First-principles data

gas-phase reaction SiBr2Cl2 → SiBrCl2 + Br; a collision-limit estimate on ωB97M(2)//PBE0-D3(BJ) with Lindemann falloff (remark: not checked against measurements); lg(k_upper / s⁻¹) at 300 °C, 100 Pa of N2: -18.3
gas-phase reaction MoOBr4 → MoOBr3 + Br; a collision-limit estimate on PBE0-D3(BJ) with Lindemann falloff (remark: not checked against measurements); lg(k_upper / s⁻¹) at 300 °C, 100 Pa of N2: 2.3
the gas-phase reaction BH2N(C(CH3)(NCH(CH3)2))(CH(CH3)2) → BH2N(C(CH3)(NCH(CH3)2))(CHCH3) + CH3; a collision-limit estimate on ωB97M(2)//PBE0-D3(BJ) with Lindemann falloff (remark: not checked against measurements); lg(k_upper / s⁻¹) at 300 °C, 100 Pa of N2: -11.3
gas-phase reaction SiCl3OC(CH3)(CHC(CH3)(O)) → SiCl3OC(CH3)(CHCO) + CH3; a collision-limit estimate on PBE0-D3(BJ) with Lindemann falloff (remark: not checked against measurements); lg(k_upper / s⁻¹) at 300 °C, 100 Pa of N2: -13.6
gas-phase reaction Mo(CH2CHCH2)Cp(CO)2 → Mo(CH2CHCH2)(CO)2 + Cp; a collision-limit estimate on PBE0-D3(BJ) with Lindemann falloff (remark: not checked against measurements; a ground state's spin is unsure); lg(k_upper / s⁻¹) at 300 °C, 100 Pa of N2: -20.9
the gas-phase reaction Sc(Me-amd)Cp2 → ScCp2 + Me-amd, Me-amd: N,N'-dimethylacetamidinate; a collision-limit estimate on CCSD(T)//PBE0-D3(BJ) with Lindemann falloff (remark: not checked against measurements; the program warned about an electronic state); lg(k_upper / s⁻¹) at 300 °C, 100 Pa of N2: -23.0
gas-phase reaction Al(CH2CHCH2)(CH3)2 → Al(CH2CHCH2)(CH3) + CH3; a collision-limit estimate on PBE0-D3(BJ) with Lindemann falloff (remark: not checked against measurements); lg(k_upper / s⁻¹) at 300 °C, 100 Pa of N2: -11.1
gas-phase reaction Mo((CH3)3CN)2Cl2 → Mo((CH3)3CN)Cl2 + (CH3)3CN; a collision-limit estimate on PBE0-D3(BJ) with Lindemann falloff (remark: not checked against measurements; a species has a lower, rearranged form); lg(k_upper / s⁻¹) at 300 °C, 100 Pa of N2: -16.4
gas-phase reaction Nb(CH3)3Cl2 → Nb(CH3)2Cl2 + CH3; a collision-limit estimate on PBE0-D3(BJ) with Lindemann falloff (remark: not checked against measurements); lg(k_upper / s⁻¹) at 300 °C, 100 Pa of N2: 2.0